DFT results

At the DFT (r2SCAN) level, a freestanding (111) thin film (t = 1.76 nm) of Rh in Fm-3m (8-atomic-layer slab, ordered O adsorption on the top side at a coverage of 8 × 10¹⁴ atoms/cm², conduction along [10-1] at 300 K) (remark: not checked against measurements; magnetic here, unlike the bulk, perhaps spuriously; functionals differ widely on its moments) shows a ballistic conductance per unit width of 34.3 G₀/nm, a ballistic Landauer conductance per cross-sectional area G/A of 1.51 ×10¹⁵ S/m², a ballistic conductance per unit area relative to bulk of 0.653, a conductivity relative to bulk at the same constant relaxation time of 0.446 and a majority-spin fraction of the ballistic conductance of 50 %.

At the DFT (r2SCAN) level, a freestanding (100) thin film (t = 0.18 nm) of Cu in Fm-3m (1-atomic-layer slab, [001] transport direction, 300 K) (remark: not checked against measurements) shows a ballistic-limit G/W (chemical potential shift Δμ = -0.2 eV) of 3.08 G₀/nm, a ballistic-limit G/W (chemical potential shift Δμ = -0.1 eV) of 3.12 G₀/nm, a ballistic-limit G/W (chemical potential shift Δμ = +0.1 eV) of 3.21 G₀/nm and a ballistic-limit G/W (chemical potential shift Δμ = +0.2 eV) of 3.26 G₀/nm.

At the RPBE on rescaled r2SCAN geometries level, a freestanding (100) thin film (t = 0.77 nm) of Ir in Fm-3m (4-atomic-layer slab, ordered O adsorption on the top side at a coverage of 6.7 × 10¹⁴ atoms/cm², conduction along [011] at 300 K) (remark: not checked against measurements) shows a ballistic conductance per unit width of 12.9 G₀/nm, a ballistic Landauer conductance per cross-sectional area G/A of 1.28 ×10¹⁵ S/m², a ballistic conductance per unit area relative to bulk of 0.643, a conductivity relative to bulk at the same constant relaxation time of 0.381 and a ballistic conductance ratio G/G_clean (same crystallographic direction) of 0.586.

According to DFT (r2SCAN), a freestanding (0001) thin film (t = 4.93 nm) of MoP in P-6m2 (31 atomic layers, Mo-terminated on both sides, T = 300 K, transport along [11-20]) (remark: not checked against measurements) has a ballistic-limit G/W (chemical potential shift Δμ = -0.2 eV) of 35.7 G₀/nm, a ballistic-limit G/W (chemical potential shift Δμ = -0.1 eV) of 36.9 G₀/nm, a ballistic-limit G/W (chemical potential shift Δμ = +0.1 eV) of 34.7 G₀/nm and a ballistic-limit G/W (chemical potential shift Δμ = +0.2 eV) of 34.3 G₀/nm.

At the DFT (r2SCAN) level, a freestanding (110) thin film (t = 4.01 nm) of Mo in Im-3m (18-layer slab at 300 K, current in the [001] direction) (remark: not checked against measurements) shows a ballistic conductance per unit width of 63.9 G₀/nm, a ballistic Landauer conductance per cross-sectional area G/A of 1.23 ×10¹⁵ S/m², a ballistic conductance per unit area relative to bulk of 1.00 and a conductivity relative to bulk at the same constant relaxation time of 0.919.

At the PBEsol + non-self-consistent spin-orbit coupling on rescaled r2SCAN geometries level, a freestanding (110) thin film (t = 1.9 nm) of RuAl in Pm-3m (9-layer slab at 300 K, current in the [001] direction) (remark: not checked against measurements; functionals differ widely on its moments) shows a ballistic conductance per unit width of 29.1 G₀/nm, a ballistic Landauer conductance per cross-sectional area G/A of 1.19 ×10¹⁵ S/m², a ballistic conductance per unit area relative to bulk of 0.943 and a conductivity relative to bulk at the same constant relaxation time of 0.719.